Relaxed structures from a DFT study of the reaction P-O + HCl → P-Cl + H-O of one molecule with one P-O bond in borophosphosilicate glass with three B and two P to 14 Si (modelled as Si28B6P4O75)

They can include metastable forms, forms that only their symmetry keeps from distorting, and reference structures, such as a clean host or a free molecule. Many lattices were held, and may come from another functional. Learned potentials proposed many of the starting structures, and made any amorphous part.

A cell of the film with the gas or its products, at a minimum along the reaction's path (6 B, 1 Cl, 1 H, 75 O, 4 P and 28 Si atoms), relaxed in r2SCAN+rVV10:
115
Lattice="11.586 -0.1033 0.2494 -0.1051 11.793 0.2544 0.2481 0.2535 11.7058" pbc="T T T"
O 2.162 8.372 0.362
O 8.359 1.269 0.505
Si 7.259 2.467 0.479
Si 1.884 6.735 0.633
H 2.811 11.639 0.722
O 0.321 6.584 0.962
O 5.857 1.86 1.055
O 9.742 8.076 1.092
O 1.986 11.278 1.068
Si 5.463 10.414 1.226
B 5.963 7.743 1.295
O 7.055 10.718 1.318
O 7.724 3.704 1.385
O 5.196 8.86 1.553
O 0.082 1.029 1.686
O 9.523 5.527 1.833
Si 10.454 6.817 1.821
O 2.764 6.203 1.883
Si 1.443 0.249 2.075
O 6.163 6.867 2.322
O 4.769 11.421 2.302
Si 5.531 1.08 2.439
O 9.987 2.92 2.373
Si 8.925 4.135 2.378
O 2.497 1.364 2.546
Si 10.5 1.483 2.886
O 9.363 0.309 2.962
O 6.871 0.937 3.29
O 4.577 1.939 3.416
O 10.723 7.349 3.363
Si 2.754 6.194 3.513
O 0.984 10.983 3.504
B 3.23 1.824 3.572
O 8.31 4.344 3.85
Si 5.718 7.107 3.881
Si 8.124 0.257 4.002
O 4.129 6.828 4.045
O 1.46 7.113 3.952
O 2.537 4.757 4.197
O 5.977 8.627 4.32
O 10.995 1.668 4.438
O 11.303 5.122 4.428
P 11.538 6.56 4.447
O 2.673 2.227 4.744
O 7.674 10.553 4.741
O 6.621 6.153 4.803
B 1.369 10.612 4.752
Si 7.583 4.91 5.162
O 2.607 10.958 5.223
O 8.538 1.169 5.278
Si 2.846 3.701 5.381
Si 6.416 9.757 5.368
O 0.473 9.902 5.504
O 5.199 10.809 5.586
Si 10.012 1.652 5.723
O 6.715 3.721 5.815
O 11.181 7.288 5.762
O 4.361 4.026 5.854
B 5.484 3.324 6.216
O 8.698 5.341 6.275
Si 3.765 10.777 6.34
Si 0.292 8.575 6.395
O 9.978 3.056 6.464
O 1.824 3.663 6.641
O 10.564 0.531 6.779
O 6.798 9.053 6.77
O 1.712 8.052 6.911
O 5.402 2.188 6.959
O 3.669 9.371 7.119
O 3.781 0.165 7.171
Si 9.474 4.333 7.288
B 2.857 8.384 7.577
O 0.923 1.328 7.818
O 10.822 8.697 7.82
Si 4.418 1.42 7.967
Si 1.714 2.761 7.985
O 10.811 4.988 7.954
P 11.031 0.723 8.263
Si 7.181 9.383 8.298
O 8.642 10.09 8.295
O 3.181 2.33 8.493
O 8.478 3.908 8.47
O 1.207 5.974 8.694
O 3.252 7.681 8.669
Si 10.109 9.702 8.832
O 5.95 4.493 8.852
O 3.681 5.178 8.938
O 6.077 10.383 8.932
O 0.816 3.604 9.039
O 11.08 11.025 8.978
O 10.191 1.54 9.123
O 5.282 0.956 9.249
O 7.232 8.037 9.177
P 11.636 4.887 9.288
B 4.982 5.355 9.285
Si 2.625 6.36 9.379
Si 7.418 4.329 9.579
O 1.028 8.277 9.983
Cl 2.538 10.671 10.011
O 5.306 6.439 10.083
Si 6.003 11.503 10.096
O 7.787 5.747 10.294
O 9.944 9.049 10.294
Si 6.802 7.029 10.357
O 10.892 5.117 10.513
O 7.526 11.81 10.565
O 7.246 3.178 10.676
P 1.515 9.27 10.949
O 2.581 6.244 10.996
O 5.205 11.001 11.427
O 0.349 9.982 11.682
O 6.773 7.803 11.771
Si 10.329 9.529 11.777
O 9.655 10.956 12.045
Si 8.286 11.787 12.007

A cell of the film after the reaction (6 B, 1 Cl, 1 H, 75 O, 4 P and 28 Si atoms), relaxed in r2SCAN+rVV10:
115
Lattice="11.586 -0.1033 0.2494 -0.1051 11.793 0.2544 0.2481 0.2535 11.7058" pbc="T T T"
O 8.536 1.392 0.299
O 2.255 8.471 0.337
Si 7.394 2.538 0.395
Si 1.902 6.863 0.659
O 0.323 6.781 0.948
O 6.048 1.823 0.95
Si 5.62 10.374 1.019
B 6.095 7.69 1.228
O 9.737 8.231 1.218
O 7.152 10.869 1.181
O 7.818 3.762 1.338
O 5.405 8.85 1.482
O 1.997 11.436 1.579
H 2.956 11.386 1.734
O 9.545 5.654 1.856
O 2.765 6.315 1.91
Si 10.473 6.95 1.884
O 4.772 11.365 1.998
O 11.366 0.708 2.06
Si 5.342 1.092 2.191
O 6.192 6.779 2.242
O 10.105 3.046 2.33
Si 8.996 4.221 2.35
Si 1.142 0.229 2.465
O 3.971 1.852 2.486
O 8.83 0.736 2.885
Si 10.253 1.537 2.878
O 1.811 1.436 3.325
O 10.777 7.4 3.444
O 6.296 1.075 3.497
B 3.066 1.88 3.504
Si 2.825 6.275 3.534
O 8.341 4.333 3.824
Si 5.801 7.111 3.796
O 0.629 10.87 3.795
Si 7.72 0.533 4.046
O 4.199 6.952 4.021
O 1.514 7.145 4.021
O 6.206 8.618 4.14
O 2.702 4.822 4.212
O 11.417 5.088 4.257
O 10.706 1.565 4.443
P 11.606 6.521 4.446
O 3.453 2.381 4.71
O 6.66 6.151 4.749
O 7.474 10.779 4.721
B 1.155 10.483 4.981
Si 7.629 4.929 5.135
Si 6.382 9.733 5.273
O 2.426 10.842 5.347
O 8.247 1.349 5.352
Si 3.085 3.791 5.399
O 4.985 10.5 5.508
Si 9.791 1.634 5.76
O 6.758 3.779 5.848
O 11.219 7.079 5.83
O 0.359 9.726 5.791
O 4.446 4.29 6.125
O 8.772 5.365 6.219
B 5.539 3.472 6.355
Si 3.65 10.671 6.394
O 10.026 3.043 6.465
O 1.882 3.532 6.463
Si 0.306 8.313 6.547
O 6.88 9.011 6.631
O 10.276 0.466 6.798
O 1.779 7.822 6.937
O 5.412 2.286 7.005
O 3.875 0.175 7.064
Si 9.528 4.352 7.239
O 3.5 9.403 7.378
O 0.84 1.24 7.537
B 2.84 8.262 7.686
Si 1.675 2.636 7.801
Si 4.426 1.415 7.925
O 10.844 5.023 7.932
O 10.87 8.312 8.02
P 11.007 0.561 8.183
Si 7.236 9.365 8.159
O 8.766 9.872 8.245
O 3.104 2.221 8.416
O 8.525 3.872 8.393
O 6.251 10.555 8.635
O 3.329 7.487 8.689
O 0.78 3.487 8.849
O 6.008 4.524 8.765
O 1.221 5.885 8.83
O 11.177 10.84 8.76
Si 10.209 9.507 8.852
O 3.708 5.001 9.126
O 7.026 8.088 9.108
O 5.278 0.954 9.222
O 10.31 1.288 9.232
P 11.638 4.767 9.269
B 5.023 5.266 9.353
Si 7.485 4.38 9.479
Si 2.676 6.223 9.458
O 1.252 8.66 9.822
Si 6.123 11.523 9.918
O 7.901 5.834 10.08
O 5.355 6.318 10.19
Si 6.826 7.024 10.291
O 10.025 9.026 10.377
Cl 2.583 11.107 10.411
O 7.619 11.913 10.413
O 10.867 4.871 10.494
O 7.281 3.306 10.636
P 1.63 9.486 10.973
O 2.56 6.299 11.06
O 5.428 10.767 11.178
O 6.935 7.741 11.725
Si 10.388 9.604 11.831
O 0.407 9.999 11.781
Si 8.395 11.909 11.847
O 9.746 11.057 11.956

A cell of the film after the gas was taken out (6 B, 75 O, 4 P and 28 Si atoms), relaxed in r2SCAN+rVV10:
113
Lattice="11.586 -0.1033 0.2494 -0.1051 11.793 0.2544 0.2481 0.2535 11.7058" pbc="T T T"
O 8.369 1.113 0.417
Si 7.274 2.318 0.398
O -0.038 9.601 0.43
Si 1.824 6.914 0.72
O 2.132 8.536 0.798
O 0.245 6.669 0.892
O 1.871 11.014 0.871
O 5.878 1.712 0.99
O 9.542 7.934 1.056
Si 5.405 10.264 1.184
O 6.999 10.593 1.242
O 7.76 3.551 1.299
B 5.939 7.615 1.332
O 0.054 0.85 1.639
O 5.175 8.726 1.608
O 9.549 5.383 1.802
Si 10.366 6.744 1.791
Si 1.416 0.036 1.923
O 2.686 6.188 1.884
O 2.546 1.107 2.275
Si 8.925 3.995 2.326
O 4.741 11.284 2.256
Si 5.503 0.944 2.365
O 10.006 2.793 2.358
O 6.139 6.735 2.354
O 9.321 0.204 2.908
Si 10.49 1.341 2.855
O 6.81 0.811 3.275
B 3.158 1.691 3.332
O 4.511 1.827 3.287
O 10.635 7.273 3.335
O 1.054 10.773 3.367
Si 2.704 6.177 3.508
O 8.255 4.219 3.774
Si 5.683 6.998 3.905
O 1.39 7.078 3.94
Si 8.092 0.161 3.961
O 4.074 6.822 4.05
O 2.521 4.729 4.157
O 10.976 1.508 4.416
O 2.481 2.165 4.41
O 11.259 5.071 4.437
P 11.469 6.512 4.425
O 6.032 8.485 4.389
B 1.451 10.486 4.636
O 7.699 10.452 4.714
O 6.517 5.968 4.806
Si 7.534 4.755 5.105
O 2.702 10.836 5.058
O 8.507 1.098 5.222
Si 2.792 3.541 5.209
Si 6.485 9.64 5.402
O 0.544 9.855 5.437
O 5.259 10.677 5.641
Si 9.981 1.554 5.697
O 4.326 3.701 5.688
O 11.101 7.276 5.721
O 6.696 3.545 5.76
B 5.474 3.11 6.155
O 8.663 5.224 6.188
Si 0.286 8.54 6.318
Si 3.771 10.697 6.275
O 9.967 2.968 6.435
O 1.793 3.526 6.486
O 10.481 0.442 6.79
O 1.679 7.946 6.839
O 6.97 8.977 6.795
O 3.689 0.146 7.019
O 5.44 2.067 7.027
O 3.595 9.326 7.096
Si 9.433 4.253 7.24
B 2.776 8.353 7.551
O 0.862 1.312 7.755
O 10.855 8.741 7.75
Si 4.339 1.312 7.932
Si 1.686 2.719 7.885
O 10.759 4.948 7.924
P 10.986 0.697 8.257
O 3.145 2.3 8.406
O 8.386 3.875 8.395
Si 7.224 9.279 8.357
O 8.681 9.966 8.557
O 3.099 7.71 8.696
O 0.854 3.633 8.931
O 5.829 4.413 8.891
O 1.049 6.061 8.864
Si 10.22 9.644 8.897
O 6.045 10.255 8.876
O 3.556 5.159 9.031
O 11.075 11.032 9.03
O 10.161 1.549 9.099
O 5.078 0.757 9.244
O 7.213 7.921 9.217
P 11.554 4.828 9.28
B 4.887 5.295 9.337
Si 2.548 6.386 9.423
Si 7.338 4.228 9.544
O 5.237 6.383 10.108
Si 5.856 11.339 10.062
O 7.704 5.619 10.31
O 10.385 8.839 10.287
O 2.006 10.076 10.322
Si 6.752 6.921 10.389
O 10.755 4.901 10.488
O 7.352 11.771 10.515
O 7.23 3.035 10.602
O 2.515 6.577 11.013
O 5.117 10.733 11.377
P 1.717 10.008 11.745
O 6.744 7.682 11.806
Si 10.325 9.378 11.805
O 9.517 10.757 11.792
Si 8.194 11.653 11.895

A cell of the film with the gas or its products, at a minimum along the reaction's path (6 B, 1 Cl, 1 H, 75 O, 4 P and 28 Si atoms), relaxed in r2SCAN+rVV10:
115
Lattice="11.5217 0.0742 -0.0318 0.0749 11.6752 -0.374 -0.0308 -0.3733 11.58" pbc="T T T"
O 1.749 0.172 0.089
O 1.885 3.065 0.197
O 6.337 11.05 0.237
Si 8.409 8.11 0.28
O 3.827 10.274 0.275
Si 7.177 0.706 0.39
Si 3.425 3.528 0.396
H 5.506 6.35 0.428
O 1.766 6.896 0.366
O 4.287 7.397 0.413
Si 0.268 0.614 0.499
Cl 6.3 5.262 0.471
O 9.025 9.579 0.455
O 3.385 5.109 0.7
O 11.098 11.16 0.825
P 3.176 6.605 0.961
O 8.606 0.482 1.108
O 6.427 1.943 1.134
O 9.384 5.127 1.142
Si 5.07 10.72 1.194
Si 9.55 10.882 1.219
B 1.042 3.015 1.283
O 0.263 1.918 1.465
O 3.999 2.875 1.745
O 8.234 7.452 1.757
Si 5.215 1.94 2.208
O 1.057 4.025 2.204
O 4.641 0.435 2.355
Si 8.779 6.031 2.351
O 5.489 9.673 2.363
O 3.003 6.747 2.511
O 9.449 10.698 2.816
O 7.561 5.333 3.157
O 10.038 6.294 3.334
O 5.216 5.569 3.429
O 5.719 2.497 3.648
B 6.495 5.961 3.739
B 5.448 9.863 3.726
Si 1.43 3.924 3.779
Si 3.697 5.933 3.772
O 2.88 4.583 4.033
O 11.34 0.427 4.208
O 1.552 2.364 4.154
Si 10.284 10.997 4.162
O 4.308 10.354 4.298
O 6.527 9.578 4.507
O 0.344 4.728 4.647
O 6.665 7.024 4.557
O 10.987 9.643 4.717
Si 10.581 5.776 4.759
Si 0.989 1.132 5.022
O 6.927 0.966 5.142
P 5.777 2.046 5.141
O 3.497 6.923 5.068
O 4.462 1.231 5.339
Si 7.173 8.334 5.306
O 8.768 8.43 5.275
Si 3.78 11.498 5.293
O 9.284 11.528 5.318
O 2.154 0.079 5.359
O 9.4 4.942 5.464
O 11.019 7.098 5.598
Si 10.311 8.547 5.704
O 8.907 2.43 6.131
O 5.976 3.115 6.102
Si 8.195 0.996 6.207
O 0.382 1.744 6.38
O 5.239 5.756 6.538
P 4.082 6.637 6.507
Si 9.241 3.907 6.697
O 3.976 11.107 6.84
O 6.762 8.354 6.878
O 4.386 8.066 7.069
O 10.445 9.062 7.226
O 2.854 6.105 7.334
O 10.698 3.903 7.433
Si 0.437 2.851 7.533
O 1.785 3.707 7.467
O 7.614 0.584 7.64
O 8.139 4.497 7.67
B 5.68 8.135 7.665
Si 2.723 4.751 8.253
O 10.877 -0.143 8.441
Si 10.257 10.079 8.441
O 4.126 4.053 8.512
O 6.025 10.755 8.472
Si 4.527 -0.16 8.648
O 4.782 1.438 8.62
O 8.701 10.341 8.802
O 0.441 1.975 8.938
Si 7.422 -0.236 9.012
O 9.442 1.859 9.016
O 5.75 7.997 9.003
Si 7.577 4.556 9.168
P 10.707 1.187 9.271
Si 4.965 2.907 9.27
O 6.961 6.035 9.348
O 6.492 3.374 9.367
O 3.593 11.05 9.447
O 2.057 5.175 9.663
O 11.129 9.538 9.684
O 0.46 7.283 9.806
B 6.61 7.266 9.785
B 0.677 8.626 9.901
O 8.833 4.366 10.178
O 1.929 9.092 10.177
O 7.325 0.611 10.395
Si 0.993 5.973 10.566
O 10.899 0.761 10.738
O 4.282 2.744 10.734
Si 2.798 10.367 10.674
O 11.313 5.043 10.918
O 7.035 7.823 10.965
O 9.439 6.806 11.061
Si 9.716 5.21 11.207

A cell of the film after the reaction (6 B, 1 Cl, 1 H, 75 O, 4 P and 28 Si atoms), relaxed in r2SCAN+rVV10:
115
Lattice="11.5217 0.0742 -0.0318 0.0749 11.6752 -0.374 -0.0308 -0.3733 11.58" pbc="T T T"
O 6.416 11.215 0.12
O 2.18 3.343 0.242
Si 3.786 3.577 0.193
O 3.912 10.482 0.17
Si 7.34 0.808 0.328
H 4.446 5.766 0.288
Si 8.523 8.101 0.262
Si 0.395 0.697 0.41
O 9.221 9.539 0.381
O 1.868 6.299 0.533
Cl 4.287 7.704 0.846
O 11.248 11.246 0.764
O 8.743 0.456 1.036
O 6.689 2.068 1.136
O 9.252 5.062 1.138
Si 9.714 10.873 1.135
Si 5.146 10.963 1.081
B 1.325 3.123 1.287
O 0.574 1.986 1.365
P 2.384 7.418 1.478
O 1.6 8.639 1.528
O 4.351 3.24 1.675
O 8.291 7.472 1.741
O 4.702 0.692 2.193
Si 5.424 2.144 2.152
O 5.64 9.928 2.236
O 1.23 4.046 2.286
Si 8.694 6.005 2.327
O 9.586 10.66 2.727
O 2.62 6.7 2.832
O 7.333 5.366 2.938
O 5.052 5.737 3.392
O 9.916 6.181 3.357
B 5.475 9.946 3.596
O 5.863 2.569 3.657
B 6.37 6.017 3.661
Si 1.449 3.883 3.877
Si 3.566 5.949 3.941
O 4.286 10.409 4.092
Si 10.382 10.938 4.098
O 11.494 0.314 4.174
O 1.595 2.318 4.209
O 2.865 4.554 4.284
O 6.47 9.53 4.428
O 6.701 6.971 4.557
O 0.256 4.638 4.653
O 11.011 9.569 4.695
Si 10.502 5.699 4.776
O 6.967 0.928 5.115
Si 1.038 1.078 5.066
P 5.843 2.036 5.127
O 4.512 1.23 5.238
Si 3.875 11.477 5.225
O 9.373 11.538 5.212
O 3.482 6.912 5.259
Si 7.147 8.331 5.266
O 8.742 8.468 5.258
O 2.225 0.097 5.536
O 9.308 4.906 5.504
O 10.95 7.037 5.58
Si 10.294 8.513 5.689
O 6.02 3.065 6.135
Si 8.248 0.934 6.167
O 8.869 2.41 6.161
O 0.283 1.699 6.348
O 5.29 5.73 6.642
Si 9.186 3.877 6.746
P 4.108 6.583 6.667
O 4.3 10.914 6.668
O 6.739 8.362 6.834
O 4.397 8.005 7.246
O 10.474 9.028 7.208
O 1.757 3.666 7.332
O 10.665 3.886 7.445
Si 0.403 2.825 7.484
O 2.917 6.01 7.503
O 7.683 0.408 7.567
O 8.099 4.489 7.739
B 5.742 8.082 7.701
Si 4.767 11.363 8.151
O 11.155 11.424 8.17
Si 2.699 4.578 8.274
O 4.926 1.281 8.397
O 4.044 3.782 8.544
Si 10.386 9.989 8.481
O 6.173 10.66 8.556
Si 7.633 11.392 8.64
O 9.522 1.719 8.827
O 0.499 1.964 8.9
O 8.849 10.319 8.87
O 5.926 7.9 9.017
P 10.793 1.136 9.233
Si 4.985 2.663 9.222
Si 7.536 4.437 9.238
O 3.645 10.912 9.216
O 6.463 3.256 9.403
O 1.929 4.927 9.638
O 6.888 5.854 9.661
O 11.219 9.338 9.692
B 6.671 7.172 9.887
B 0.801 8.499 10.018
O 0.624 7.152 10.114
O 8.813 4.203 10.212
O 2.046 9.035 10.175
O 7.485 0.681 10.325
Si 2.866 10.39 10.525
O 4.364 2.201 10.664
Si 1.024 5.715 10.69
O 10.893 0.885 10.75
O 11.268 4.864 10.994
O 9.442 6.694 11.024
O 7.1 7.819 11.021
Si 9.68 5.093 11.218
O 4.281 4.638 11.279
O 1.763 -0.131 11.366

A cell of the film with the gas or its products, at a minimum along the reaction's path (6 B, 1 Cl, 1 H, 75 O, 4 P and 28 Si atoms), relaxed in r2SCAN+rVV10:
115
Lattice="11.6022 -0.2262 0.2442 -0.2275 11.764 -0.137 0.246 -0.1383 11.7051" pbc="T T T"
O 1.493 8.816 -0.062
Si 5.936 8.465 0.084
O 10.636 0.397 0.273
O 8.3 1.526 0.306
O 4.966 9.724 0.329
O 9.837 3.583 0.632
O 5.278 7.059 0.562
O 8.216 10.788 0.756
O 7.305 8.627 0.931
Si 9.224 0.429 1.044
O 2.568 3.245 0.982
Si 10.238 5.105 0.968
O 0.175 5.422 1.233
O 4.848 0.493 1.331
P 1.964 9.012 1.397
O 2.7 10.389 1.427
Si 4.318 10.682 1.443
B 7.929 9.696 1.51
H 1.758 2.006 1.599
O 4.387 4.83 1.659
O 6.926 5.498 1.894
Si 5.405 6.09 1.853
O 2.764 7.895 1.9
P 3.079 4.098 2.062
O 9.297 5.715 2.116
O 0.621 9.222 2.183
Cl 1.153 1.061 2.329
B 0.913 5.827 2.309
B 8.032 6.108 2.428
O 9.43 0.834 2.608
O 2.118 5.205 2.597
O 8.268 9.67 2.826
O 5.031 10.305 2.835
O 0.471 6.761 3.193
O 5.072 6.806 3.24
O 3.419 3.301 3.349
O 7.877 7.118 3.32
Si 0.137 8.315 3.482
O 10.174 8.261 3.914
Si 8.594 8.471 3.859
P 9.038 0.764 4.114
O 7.47 0.894 4.071
Si 4.589 10.21 4.383
O 2.991 10.398 4.406
O 5.315 2.217 4.728
O 9.469 2.168 4.695
O 9.35 11.415 4.746
Si 3.81 2.774 4.838
Si 4.962 7.174 4.794
O 0.875 8.881 4.776
O 4.994 8.777 4.988
Si 6.304 1.037 5.208
O 5.317 11.386 5.22
O 2.884 1.567 5.349
O 0.303 1.911 5.274
O 3.567 6.569 5.336
O 7.939 8.674 5.319
O 1.313 5.027 5.486
Si 1.839 9.963 5.455
O 6.24 6.618 5.646
Si 10.537 2.416 5.914
O 3.687 4.018 5.866
O 1.098 11.318 5.926
O 10.682 4.029 5.982
Si 1.488 1.159 6.061
B 11.613 5.004 6.075
Si 2.796 5.364 6.067
Si 7.442 7.496 6.312
O 11.245 6.255 6.536
O 6.954 1.467 6.616
O 8.746 6.52 6.635
O 2.575 9.192 6.663
O 10.037 1.901 7.35
P 10.091 6.987 7.316
O 10.306 8.422 7.381
O 1.418 1.724 7.574
O 2.614 5.754 7.614
O 6.912 8.098 7.697
Si 6.858 1.213 8.206
Si 3.041 9.326 8.184
O 4.467 8.645 8.445
O 5.691 0.145 8.514
O 3.074 10.901 8.548
O 8.252 0.624 8.75
O 10.052 6.262 8.721
Si 9.727 1.28 8.799
Si 5.805 7.835 8.827
O 3.611 1.738 8.96
Si 2.049 2.171 8.989
O 6.511 2.591 8.984
O 5.494 6.253 8.996
Si 2.187 5.336 9.117
O 1.918 8.64 9.105
Si 4.263 0.286 9.244
O 1.945 3.752 9.161
O 10.758 0.149 9.31
O 0.812 6.023 9.56
B 4.729 5.497 9.842
O 9.757 2.488 9.895
O 3.404 5.797 10.068
Si 10.98 6.465 10.055
O 1.257 1.45 10.202
O 6.457 8.321 10.213
Si 0.938 9.094 10.289
O 0.632 10.649 10.299
O 5.242 4.395 10.432
O 11.176 8.023 10.429
Si 6.267 3.176 10.48
Si 11.727 0.081 10.613
O 4.412 0.124 10.842
O 7.7 3.661 11.068
Si 9.026 2.773 11.317
O 10.244 5.777 11.297
O 5.662 2.066 11.485
B 5.051 0.897 11.777

A cell of the film with the gas or its products, at a minimum along the reaction's path (6 B, 1 Cl, 1 H, 75 O, 4 P and 28 Si atoms), relaxed in r2SCAN+rVV10:
115
Lattice="11.6022 -0.2262 0.2442 -0.2275 11.764 -0.137 0.246 -0.1383 11.7051" pbc="T T T"
O 8.395 1.48 0.21
O 1.066 9.764 0.213
Si 5.632 8.467 0.265
O 4.597 9.633 0.601
O 9.858 3.565 0.654
O 5.057 6.997 0.706
O 2.489 3.222 0.806
O 5.707 0.386 0.941
O 8.04 10.737 0.906
Si 9.172 0.303 0.999
Si 10.283 5.088 0.973
H 3.057 0.891 1.142
O 7.007 8.632 1.122
O 3.192 -0.069 1.187
O 0.141 5.344 1.421
Si 4.408 11.036 1.375
B 7.836 9.597 1.623
O 4.417 4.595 1.734
P 1.211 9.72 1.739
O 6.892 5.45 1.832
Si 5.34 5.934 1.906
P 3.023 3.926 1.963
O 9.248 5.813 1.965
O 0.071 8.733 2.158
O 2.511 9.311 2.264
B 7.978 6.069 2.388
O 9.532 0.817 2.511
B 0.93 5.685 2.468
Cl 0.502 11.44 2.469
O 2.184 5.111 2.592
O 8.468 9.422 2.822
O 4.812 10.817 2.917
O 3.19 2.957 3.178
O 5.011 6.547 3.345
O 0.581 6.569 3.449
O 7.796 6.96 3.403
Si 0.027 8.075 3.675
O 7.53 0.955 3.906
P 9.087 0.783 4.012
Si 8.573 8.276 3.963
O 10.085 7.856 4.301
Si 4.604 10.319 4.433
O 5.241 2.073 4.465
O 9.577 2.178 4.572
Si 3.762 2.663 4.679
O 5.057 8.788 4.683
O 0.88 8.929 4.721
O 9.333 11.429 4.679
Si 4.946 7.184 4.817
O 3.084 10.414 4.913
Si 6.361 1.072 5.052
O 0.344 1.905 5.344
O 5.543 11.369 5.266
O 2.884 1.534 5.414
O 3.531 6.673 5.437
O 7.861 8.645 5.368
O 3.772 4.048 5.512
O 1.353 5.014 5.637
Si 1.751 9.909 5.663
O 6.158 6.703 5.808
Si 10.556 2.43 5.864
O 10.71 4.042 5.921
B 0.035 5.235 5.878
Si 2.897 5.314 6.04
O 1.011 11.304 6.046
Si 1.504 1.132 6.168
O 7.032 1.804 6.335
Si 7.411 7.527 6.45
O 11.236 6.254 6.572
O 8.726 6.543 6.733
O 2.158 9.043 6.98
O 9.959 1.946 7.27
P 10.098 7.02 7.35
O 10.33 8.454 7.365
O 2.947 5.407 7.64
O 1.529 1.717 7.675
Si 6.754 1.684 7.92
O 6.984 8.12 7.886
O 5.391 0.847 8.033
O 4.458 8.49 8.249
Si 3.062 9.283 8.294
O 3.313 10.872 8.373
O 7.988 0.913 8.633
Si 9.54 1.366 8.708
O 6.6 3.107 8.697
O 10.1 6.352 8.781
Si 5.774 7.831 8.917
Si 4.364 0.32 9.15
Si 2.305 5.245 9.11
O 5.574 6.236 9.121
O 10.399 0.102 9.207
Si 1.919 2.12 9.198
O 0.962 6.108 9.261
O 1.921 3.71 9.353
O 3.373 1.523 9.55
O 2.289 8.777 9.625
O 0.526 10.693 9.71
O 9.766 2.53 9.829
B 4.777 5.501 9.949
Si 11.17 6.482 10.016
O 3.441 5.784 10.122
O 0.815 1.519 10.206
Si 6.423 3.326 10.31
Si 11.465 -0.004 10.419
O 6.149 8.398 10.379
Si 0.967 9.31 10.364
O 5.184 -0.178 10.454
O 11.387 8.001 10.51
O 5.29 4.419 10.583
O 5.964 1.967 11.016
O 7.821 3.736 11.018
Si 9.091 2.773 11.286
O 10.552 5.689 11.253
B 5.74 0.685 11.377
O 10.77 -0.155 11.876

A cell of the film after the reaction (6 B, 1 Cl, 1 H, 75 O, 4 P and 28 Si atoms), relaxed in r2SCAN+rVV10:
115
Lattice="11.6022 -0.2262 0.2442 -0.2275 11.764 -0.137 0.246 -0.1383 11.7051" pbc="T T T"
O 8.389 1.471 0.189
O 1.089 9.768 0.209
Si 5.619 8.478 0.265
O 4.58 9.648 0.58
O 9.835 3.551 0.68
O 5.041 7.01 0.707
O 2.501 3.231 0.798
O 8.042 10.735 0.897
Si 9.17 0.303 0.987
O 5.697 0.392 0.961
Si 10.28 5.073 0.973
O 6.985 8.645 1.138
H 3.067 0.907 1.181
O 3.186 -0.053 1.262
O 0.134 5.325 1.429
Si 4.405 11.032 1.393
B 7.827 9.604 1.626
O 4.418 4.606 1.744
P 1.222 9.705 1.737
O 6.89 5.468 1.822
O 9.247 5.831 1.944
Si 5.337 5.949 1.906
P 3.026 3.929 1.962
O 0.102 8.689 2.14
O 2.527 9.316 2.266
B 7.98 6.083 2.377
O 9.523 0.822 2.501
B 0.919 5.668 2.476
Cl 0.468 11.4 2.479
O 2.179 5.106 2.597
O 8.462 9.432 2.824
O 4.848 10.777 2.918
O 3.193 2.951 3.171
O 5.013 6.564 3.345
O 7.804 6.965 3.4
O 0.561 6.543 3.463
Si 0.032 8.062 3.67
O 7.529 0.957 3.907
P 9.086 0.79 4.004
Si 8.575 8.285 3.962
O 10.091 7.878 4.294
Si 4.615 10.311 4.44
O 5.241 2.068 4.465
O 9.573 2.187 4.561
Si 3.762 2.659 4.674
O 5.059 8.785 4.72
O 0.896 8.915 4.71
O 9.339 11.44 4.672
Si 4.95 7.18 4.827
O 3.087 10.422 4.897
Si 6.363 1.07 5.056
O 0.342 1.908 5.323
O 5.547 11.368 5.27
O 2.881 1.535 5.413
O 3.537 6.667 5.447
O 7.862 8.644 5.369
O 3.775 4.045 5.502
O 1.359 5.014 5.647
Si 1.757 9.911 5.647
Si 10.558 2.442 5.848
O 6.167 6.69 5.808
O 10.713 4.054 5.895
B 0.039 5.241 5.874
Si 2.904 5.306 6.044
O 1.005 11.302 6.022
Si 1.494 1.131 6.153
O 7.031 1.799 6.342
Si 7.414 7.523 6.45
O 11.241 6.257 6.578
O 8.733 6.546 6.731
O 2.17 9.058 6.97
O 9.971 1.971 7.264
P 10.103 7.024 7.353
O 10.336 8.458 7.368
O 2.965 5.384 7.645
O 1.502 1.711 7.662
Si 6.762 1.668 7.929
O 6.982 8.11 7.886
O 5.437 0.773 8.044
O 4.467 8.538 8.258
Si 3.052 9.299 8.298
O 3.268 10.894 8.407
O 8.018 0.941 8.645
Si 9.57 1.39 8.706
O 6.555 3.086 8.702
O 10.094 6.358 8.785
Si 5.768 7.844 8.919
Si 2.294 5.236 9.103
O 5.538 6.254 9.116
O 10.429 0.122 9.19
Si 4.361 0.331 9.15
Si 1.921 2.123 9.175
O 0.962 6.119 9.229
O 1.866 3.711 9.341
O 3.411 1.591 9.475
O 2.275 8.758 9.613
O 0.494 10.653 9.704
O 9.807 2.542 9.838
B 4.763 5.506 9.954
Si 11.171 6.466 10.016
O 3.422 5.758 10.132
O 0.871 1.474 10.21
Si 6.411 3.326 10.315
Si 11.478 -0.016 10.413
O 6.157 8.4 10.382
Si 0.962 9.287 10.371
O 5.132 -0.149 10.489
O 5.305 4.442 10.594
O 11.388 7.97 10.554
O 7.827 3.727 10.992
O 5.949 1.985 11.051
O 10.566 5.637 11.235
Si 9.094 2.769 11.282
B 5.713 0.704 11.404
O 10.772 -0.148 11.867
